NaMgIrH<sub>6</sub> in #166 | HSE06 | calculated E<sub>g</sub>^dir: 4.71 eV | calculated electronic band gap E<sub>g</sub> with SOC included: 4.61 eV